Calculated properties

RPBE on r2SCAN geometries predicts that calcium substituting for ruthenium (Ca_{Ru}) in RuTi (Pm-3m) (element-rich limits at μi = μi(pure element) or where a vacancy formation energy reaches zero, other compounds neglected) (remark: not checked against measurements; may not be converged with the cell's size) has a solution energy (Ru-rich, Ca from bulk Ca) of 4.60 eV and a solution energy (Ti-rich, Ca from bulk Ca) of 3.12 eV.
r2SCAN+rVV10 gives the removal of one surface atom as Cu(g) on initially bare Cu(100), after adsorbing 3.9 S per nm² (1.01 nm² cell) (remark: not checked against measurements; an upper bound) a removal energy (at the easiest site found, with any ligands taken from the surface) of 4.94 eV.
r²SCAN predicts that a Zn atom (bonded to 4 O; 3.95 Å from the defect) at an O vacancy (charge +2; the missing O was bonded to 1 In and 3 Zn; nearest metals Zn at 2.2 Å, Zn at 2.2 Å, In at 2.6 Å, Zn at 2.6 Å and Zn at 3.5 Å) in a-InZnO (In:Zn = 1:3) (remark: not checked against measurements; a learned potential made the glass; without the cell's charged background, about 0.2 eV higher per unit of positive charge; with the core hole its sign may differ) has an initial-state Zn 1s binding-energy shift (relative to its element's mean in the defect-free film) of 0.08 eV and an initial-state Zn 1s binding-energy shift (relative to the same atom without the defect) of 0.04 eV.
G0W0@ωB97X-D3(BJ)//ωB97X-D3(BJ) gives gaseous CoBr2 (name: cobalt dibromide) (remark: not checked against measurements) a binding energy of occupied level 1 (counted from the highest, with levels of like energy grouped) of 10.9 eV, a binding energy of occupied level 2 (counted from the highest, with levels of like energy grouped) of 11.1 eV, a binding energy of occupied level 3 (counted from the highest, with levels of like energy grouped) of 11.1 eV, a binding energy of occupied level 4 (counted from the highest, with levels of like energy grouped) of 11.3 eV, a binding energy of occupied level 5 (counted from the highest, with levels of like energy grouped) of 11.3 eV and a binding energy of occupied level 6 (counted from the highest, with levels of like energy grouped) of 11.4 eV.
r2SCAN+rVV10 gives zinc blende Al0.75Sc0.25N with Zn on 2.08% of the cation sites and Hf on 2.08% of the cation sites (stress-free, one quasi-random Al34Sc12HfZnN48 cell) (remark: not checked against measurements) a lattice constant a of 4.506 Å.
transition-state theory on r2SCAN+rVV10 predicts that Hf/TaC(100) (single adatom, bare surface) (remark: this method missed its lab check on barriers) has a rate per path of hopping in the easiest direction (25 °C) of 9.4e+08 s⁻¹, a rate per path of hopping in the easiest direction (100 °C) of 3.7e+09 s⁻¹, a rate per path of hopping in the easiest direction (250 °C) of 1.8e+10 s⁻¹ and a rate per path of hopping in the easiest direction (400 °C) of 4.3e+10 s⁻¹.
PBEsol ΔSCF on HSE06 geometries predicts that a Ge atom (bonded to 3 Si at 2.34 to 2.38 Å and 1 Ge at 2.42 Å; 2.4 Å from the defect's centre; 4.8 Å into the Si0.75Ge0.25 from the interface) at a Si vacancy (charge -1; spin moment 1 μB; 3.4 Å into the Si0.75Ge0.25 from the interface) in a stack of SiO2/Si0.75Ge0.25(001) strained to Si (remark: atoms' shifts narrowly missed their lab check; one small model of the interface; the alloy is an ordered stand-in; the mean of any spin-split line; atoms move off their sites; a bond of the stack has broken; the defect has rebonded away from its first site) has a core-level Ge 2p binding-energy shift (relative to the same atom without the defect) of -0.38 eV.
HSE06 on r2SCAN geometries gives an O atom (bonded to 1 In and 2 Ga at 1.83 to 2.12 Å) in amorphous In-Ga oxide (In:Ga = 1:5) (defect-free, quenched sample 6) (remark: such values missed their lab check; a learned potential made the glass) a quadrupole coupling C_Q of ¹⁷O of 4.61 MHz.
DD-PBE0 on HSE06 geometries predicts that the lutetium–tantalum complex (Lu_{Hf}–Ta_{Hf}) in monoclinic hafnium oxide (charge -1, spin 1/2, about C1 symmetry, nucleus: O with 1 Hf at 2.00 Å, 1 Ta at 2.02 Å and 1 Lu at 2.25 Å, 2.02 Å from the atom with the most spin) has an isotropic ¹⁷O hyperfine coupling a of 4.53 MHz, an axial ¹⁷O hyperfine coupling b (A∥ = a + 2b) of -3.72 MHz, a quadrupole coupling eQVzz/h of ¹⁷O of -1.83 MHz and a net spin on the atom (in its Voronoi cell) of 0.039 electrons.
HSE06 predicts that substitutional N on the C site with added H near the SiO2/4H-SiC{0001} interface (3.9 Å from the SiO2/4H-SiC(0001) Si-face interface (interface 1), on the 4H-SiC side) (remark: one site in one model; not checked against measurements) has a binding energy (positive if bound) relative to a free H atom (charge +1 before and after) of -0.37 eV.
DD-r2SCAN gives the germanium–lithium complex (Ge_{Ga}–Li_{Ga}) in wurtzite gallium nitride (N↑ − N↓ equivalent to 2 μB at q = +1 and 1 μB at q = 0) (remark: the carrier changes its orbital on the way; from an extrapolated curve; such barriers missed their lab check, and real ones can be far lower) a classical capture barrier from the configuration-coordinate curves (electron capture at charge +1) of 1.66 eV, a Marcus capture barrier (electron capture at charge +1) of 2.23 eV, a classical capture barrier from the configuration-coordinate curves (hole capture at charge 0) of 0.00 eV and a Marcus capture barrier (hole capture at charge 0) of 0.01 eV.
HSE06 predicts that the magnesium–vacancy complex (Mg_{Ga}–V_{As}) in zinc-blende gallium arsenide (F-43m) (charge +1, spin 1/2, about C3v symmetry, nucleus: Ga with 3 As at 2.42 to 2.43 Å, with the most spin, mean of 3 alike) (remark: this charge is never the stable one; not fully relaxed; the isotropic part lacks core polarization) has a principal ⁶⁹Ga hyperfine value (smallest in size) of 35.3 MHz, a principal ⁶⁹Ga hyperfine value (middle in size) of 35.6 MHz and a principal ⁶⁹Ga hyperfine value (largest in size) of 124 MHz.
optB88-vdW//rev-vdW-DF2 predicts that the dissociation of CHOH* into HCO* and H* on the Si-terminated HfSi(210) surface (lattice parameters b < c < a) (remark: the same calculation in rev-vdW-DF2 missed its lab check) has an activation barrier from the adsorbed reactant of 0.79 eV.
rev-vdW-DF2 predicts that the reaction RuOF4* → RuF4* + O* on Ru(0001) precovered with 9.8 O per nm² (1.02 nm² cell) has a Ru-O distance in the transition state (breaking bond) of 2.48 Å, a magnitude of the transition state's imaginary frequency (rigid slab) of 196 cm-1, a net Bader charge on the adsorbate in the transition state of -1.53 e and a zero-point correction to the forward barrier of -0.02 eV.
HSE06 on r2SCAN geometries predicts that an H atom (neighbours Ga at 1.60 Å (which has 3 O), Zn at 1.75 Å (3 O); nearest O at 2.67 and 2.68 Å) at interstitial H (charge -1; as H on metal; nearest metals Ga at 1.6 Å, Zn at 1.7 Å, Zn at 2.7 Å, Ga at 2.7 Å and Ga at 3.2 Å) in a-GaZnO (Ga:Zn = 1:1) (remark: such values missed their lab check, which had only other elements; a learned potential made the glass; usually not the lowest form at this charge; includes a lasting rearrangement of the glass) has a quadrupole coupling C_Q of ²H of 0.095 MHz and a field-gradient asymmetry η of 0.12.
r2SCAN ΔSCF predicts that the zinc–vacancy complex (Zn_{Cu}–V_{O}) in cuprite (cuprous oxide) (charge -1, atom: Zn with 1 O at 2.01 Å and 2 Cu at 2.44 to 2.58 Å, part of the defect) (remark: such values missed their lab check, which had only other elements; less sure, as charge may have moved towards the hole) has a core-level Zn 2p binding-energy shift (relative to Zn on Cu's site at charge +1) of -2.04 eV and a final-state (screening) part of the Zn 2p shift (relative to Zn on Cu's site at charge +1) of -0.26 eV.